Simulation summary

gas-phase reaction SiH(CH₃)₃ + HBr → SiHBr(CH₃)₂ + CH₄
functional: ωB97X-D3(BJ)
interatomic distance R(Si-Br) of the newly created bond in the first product: 2.23 angstrom
first-product Mayer bond order for the newly created Si–Br bond: 1.08
q_Hirshfeld(Si) in product 1: 0.35 e
H-C bond length in the second product (bond formed by the reaction): 1.10 angstrom
MBO(H–C) for the new bond in the second product: 1.00

the transition state of the gas-phase ligand exchange SiBr(CH3)3 + Al(CH3)3 → Si(CH3)4 + Al(CH3)2Br, singlet path
functional: ωB97X-D3(BJ)
length of the breaking Si–Br bond: 2.61 angstrom
Mayer bond order of the breaking Si–Br bond: 0.53
length of the breaking Al–C bond: 2.04 angstrom
Mayer bond order of the breaking Al–C bond: 0.74
interatomic distance R(Si-C) of the incipient bond: 2.55 angstrom
Mayer bond order (MBO) of the Si–C bond being formed: 0.34

TS of the ligand exchange WHBr₄(g) + SiH₄(g) → WH₂Br₃(g) + SiH₃Br(g), on the doublet surface
functional: ωB97X-V
interatomic distance R(Si-Br) of the incipient bond: 2.54 angstrom
Mayer bond order (MBO) of the Si–Br bond being formed: 0.61

gas-phase ligand-exchange reaction SiBr₄ + SiH₂I₂ → SiBr₃I + SiH₂BrI
functional: ωB97X-D3(BJ)
Si–Br interatomic distance for the bond that reacts in the first reactant: 2.18 angstrom
Mayer bond order in reactant 1 of the Si–Br bond involved in the reaction: 1.26
q_Hirshfeld(Si) in the first reactant: 0.25 e
Si–I interatomic distance for the bond undergoing reaction in the second reactant: 2.41 angstrom
Mayer bond order (MBO) of the reactive Si–I bond in the second reactant: 1.18
Hirshfeld (stockholder) charge of silicon in the second reactant: 0.24 e